Compound & Symmetry & Case & Theory & Remark & Result \\
\hline
CrGe$_{4}$ & Im-3m & - & DFT-LDA & - & wavenumber of the lowest-lying optical phonon at the Brillouin zone centre (negative if imaginary) -34.86 cm-1 \\
diiron silicide & P-3m1 & +1% biaxial strain parallel to (0001) & HSE06 hybrid DFT & doubtful: the cells may be in different spin or electronic states, so their differences needn't come from the stated change; without LO-TO splitting & maximum zone-center phonon frequency (no LO-TO splitting) 332 cm-1 \\
NaAgGa2S2Te2 & C2 & - & DFT (PBEsol) & - & conduction-band effective mass 0.14 mₑ \\
SrLa2PbO6 & R-3 & on the lattice of SrLa2SnO6 & r2SCAN meta-GGA & - & wavenumber of the lowest-lying optical phonon at the Brillouin zone centre (negative if imaginary) 106.2 cm-1; average ε$_{∞}$ 4.317; n$_{avg}$ (long-wavelength limit, mean over directions) 2.078; double refraction (n$_{e}$ − n$_{o}$) -0.081 \\
ScCu2 & P6/mmm & on the lattice of ScZn2 & optB88-vdW & - & N(E) within ~0.2 eV of E$_{F}$ 0.752 states/eV per atom; avg. Fermi velocity v$_{F}$ 4.186 10⁵ m/s \\
titanium diantimonide & P4/nmm & - & PET-OMAD-S (machine-learned potential) & - & E$_{form}$ -0.31 eV/atom \\
MgCd$_{2}$S$_{3}$ & P-3m1 & -1.5% biaxial (0001) strain at constant perpendicular cell length & DFT (PBEsol) & - & strain energy per atom 5.821 meV per atom; average in-plane stress (σ$_{xx}$ + σ$_{yy}$)/2 (tensile > 0) -3.065 GPa \\
Al$_{2}$PSb & R3m & at 2 GPa & r2SCAN meta-GGA & - & average volume per atom 24.1 A^3/atom \\